At the PBE0-D3(BJ)//ωB97X-D3(BJ) level, the gas-phase dissociation Zr(OMe)3(OSiMe3) → Zr(OMe)3 + OSiMe3 (remark: not checked against measurements) shows a dissociation energy at 0 K of 5.51 eV.
At the rev-vdW-DF2 level, SiH3N(CH3)2 adsorbed on Si-terminated Mo3Si(110) precovered with 17.7 Mo per nm² (1.35 nm² cell) (remark: it may split as it lands) shows a q$_{Bader}$(ads) of -0.75 e, an adsorbate-induced work function change of -0.21 eV and a highest harmonic wavenumber of the adsorbate of 3035 1/cm.
According to r2SCAN+rVV10//rev-vdW-DF2, HI on MeCp-covered Rh(111) (MeCp coverage 1.9 nm⁻²) (1.57 nm² cell) (remark: the same calculation in rev-vdW-DF2 missed its lab check on clean surfaces; a bond is so stretched that an adsorbate may be little more than its pieces; includes a transfer of charge that depends on the cell, and is probably overstated; the slab's lower magnetic state isn't used) has an E$_{ads}$ (negative if bound) of -0.87 eV.
At the r2SCAN+rVV10 on rev-vdW-DF2 geometries level, an ordered monolayer of the phosphonic acid C7H9O3P (R-PO(OH)2 → RPO3H* + H*, R = benzyl, H* on a surface anion) on clean (101) facet of anatase-phase TiO$_{2}$ (5.17 molecules per nm², 2 per cell) (remark: not checked against measurements; protons moved, so the layer isn't quite the equation's product) shows a reaction energy per molecule relative to the uncoated surface and gas-phase molecules (negative = favorable) of -2.21 eV.
At the optB88-vdW//rev-vdW-DF2 level, SiHF$_{3}$/CoSi$_{2}$(110) with mixed Co/Si termination (remark: the same calculation in rev-vdW-DF2 missed its lab check) shows an E$_{ads}$ (negative if bound) of -0.29 eV and a formation energy referenced to gas-phase HF, SiH$_{4}$ and H$_{2}$ of -4.36 eV.
According to rev-vdW-DF2, an ordered monolayer of the thiol C11H25NS (R-SH → RS* + ½ H2, R = 11-aminoundecyl) on adsorbate-free RuAl(110) (remark: not checked against measurements; r2SCAN+rVV10's magnetism here may be an artefact; a small difference, which magnifies errors) has a differential reaction energy per molecule from 3.19 to 3.99 molecules/nm² (negative = favorable) of -3.5 eV and a differential reaction energy per molecule from 3.99 to 5.32 molecules/nm² (negative = favorable) of -2.3 eV.
At the DFT-HSE06 level, Cu on Zn's site next to Mg on Zn's site in wurtzite ZnO [P63mc] (charge 0, spin 1/2, about C1 symmetry, nucleus: O with 1 Mg at 1.95 Å, 1 Cu at 1.97 Å and 2 Zn at 1.97 to 1.98 Å, 1.97 Å from the atom with the most spin) shows an isotropic part of the ¹⁷O hyperfine tensor of -11.9 MHz, an anisotropic ¹⁷O hyperfine coupling constant b (A∥ = a + 2b) of -7.54 MHz, a ¹⁷O nuclear quadrupole coupling e²Qq/h of 2.37 MHz, an EFG asymmetry parameter η of 0.53, a N↑ − N↓ in the atom's Voronoi cell of 0.038 electrons and a s-projected spin magnetization within the atom's PAW sphere of 0.002 electrons.
According to DD-PBE0 on HSE06 geometries, Ga on Al's site next to a vacancy of Al in θ-Al2O3 [C2/m] (charge -2, spin 1/2, on the Al site with 4 O at a mean 1.77 Å and the Al site with 4 O at a mean 1.77 Å, about C1 symmetry, nucleus: Al with 6 O at 1.84 to 1.97 Å, part of the defect, 3.54 Å from the atom with the most spin) (remark: the isotropic part lacks core polarization) has a ²⁷Al Fermi contact coupling A$_{iso}$ of -0.29 MHz and a b(²⁷Al) = (A$_{∥}$ − A$_{iso}$)/2 of 0.45 MHz.
According to optB88-vdW//rev-vdW-DF2, AlH(N(CH3)3) adsorbed on Al-terminated Ni2Al3(10-11) (remark: the same calculation in rev-vdW-DF2 missed its lab check) has a formation energy w.r.t. Al(s) + CH$_{4}$(g) + NH$_{3}$(g) + H$_{2}$(g) of 1.23 eV.
According to RPBE, a single W adatom on Ru(1 ML, pseudomorphic)/Ir(111) (remark: not checked against measurements; the added element's arrangement is assumed) has an E$_{d}$ (hopping, easiest direction) of 0.602 eV.
At the r2SCAN+rVV10 level, a C atom (in C2H6N; bonded to 3 H and N; 1.7 Å above the adsorbate-free surface's top heavy atom) of reacted Ti(NMe2)4 (split into C6H18N3Ti (on N and Si) and C2H6N (on Si)) on bare (0001)-oriented β-Si$_{3}$N$_{4}$ surface (coverage 0.67 per nm²) (remark: the surface is metastable, as it has a lower form; other products may be lower) shows a shortest C-H bond distance of 1.08 Å, a largest bond length d(C–H) of 1.10 Å and a r(C-N) of 1.47 Å.
At the PW6B95-D3(BJ)//ωB97X-D3(BJ) level, the reactant complex of the gas-phase oxidative addition Ru(dmbd)(CO)2 + PH3 → RuH(dmbd)(PH2)(CO)2 (singlet; dmbd: 2,3-dimethylbutadiene) (remark: not checked against measurements) shows a 298 K enthalpy referenced to the isolated reactants of -146.9 kJ mol⁻¹.
According to G0W0@ωB97X-D3(BJ)//ωB97X-D3(BJ), gaseous toluene has a negative of the energy of occupied level 1 relative to vacuum, counted from the highest, degenerate levels grouped of 8.9 eV, a negative of the energy of occupied level 2 relative to vacuum, counted from the highest, degenerate levels grouped of 9.2 eV, a negative of the energy of occupied level 3 relative to vacuum, counted from the highest, degenerate levels grouped of 12.1 eV, a negative of the energy of occupied level 4 relative to vacuum, counted from the highest, degenerate levels grouped of 12.3 eV, a negative of the energy of occupied level 5 relative to vacuum, counted from the highest, degenerate levels grouped of 13.6 eV and a negative of the energy of occupied level 6 relative to vacuum, counted from the highest, degenerate levels grouped of 14.0 eV.
According to r2SCAN molecular dynamics, the recoil ejection of ZnF from the surface of reconstructed a-InGaZnO$_{4}$ surface with OH, further modified with 5.2 HF per nm² (kick along the outward normal to the group ZnF as a whole with ligands that it shared with its neighbours, which has 3 Zn-O, 1 Zn-F and 1 F-Zn bonds to the surface and whose Zn lies 3.80 Å below the highest atom, 1.16 nm² cell at 0 K, one trajectory after a recoil of 10.98 eV, the departing fragment being the kicked atoms with any ligands that hung on them, less any that have broken away) (remark: may be off, as the trajectory didn't conserve energy well; a learned potential made the glass) has a force pulling the departing fragment back at t = 10.3 fs of 3.00 eV/Å, a force pulling the departing fragment back at t = 22.3 fs of 3.99 eV/Å, a force pulling the departing fragment back at t = 34.3 fs of 3.28 eV/Å, a force pulling the departing fragment back at t = 48.05 fs of 2.70 eV/Å, a force pulling the departing fragment back at t = 64.29 fs of 1.80 eV/Å and a force pulling the departing fragment back at t = 80.79 fs of 1.37 eV/Å.
At the PBE0-D3(BJ) on r2SCAN+rVV10 geometries level, the reaction In-O + NH3 → In-NH2 + H-O of one molecule with one In-O bond in amorphous In2O3 (at one 2.24 Å bond picked as typical, with the attacked In bonded to 6 O, and the leaving O to 4 In at angles of 99°, 100° and 103° to the bond) (remark: the same calculation in r2SCAN+rVV10 missed its lab check on reaction energies; a learned potential made the glass; other bonds change too; the search is unsure in glasses with a metal; the attacked bond doesn't fully break; includes a lasting rearrangement of the glass) shows a reaction energy relative to the gas-phase molecule and the pristine glass (negative = exothermic) of 1.59 eV.
According to ωB97M-V/SMD//B3LYP-D4, the TS1 structure on the aqueous-phase pathway for Ge–O scission of Ge(OH)$_{3}$-OGe(OH)$_{3}$ (a molecular model of GeO$_{2}$) by the HF$_{2}$⁻ anion (6 further explicit waters, etchant at 1 mol/L, associative path; at this point: Ge-F forms) has a Ge(central)–O(leaving) Wiberg index of 0.75, an IAO charge on the central Ge atom of 1.76 e, a net atomic charge of the leaving O from IAO population analysis of -0.94 e and a Wiberg bond index (WBI) for the incipient Ge–F bond of 0.12.